crystal; system; theory; remark; molecular adsorption energy (negative if bound) [eV]
amorphous HfO2 with 6.7 OH/nm²; "(cyclopentadienyl)indium adsorbed on a full inhibitor layer of (dimethylamino)trimethylsilane (bound by SiMe3(NMe2) + H* → SiC3H9* + C2H7N; 2.5 per nm²), 1.19 nm² supercell"; ωB97M-V//r²SCAN+rVV10; "not checked against measurements; one patch of a glass that a learned potential made"; -0.77
bare TiN(100) slab; "RuO4 adsorbed on a full inhibitor layer of butyltrihydroxysilane (bound by Si(nBu)(OH)3 → SiC4H11O3* + ½ H2; 5.6 per nm²), 1.78 nm² supercell"; rev-vdW-DF2//r²SCAN+rVV10; not checked against measurements; -0.48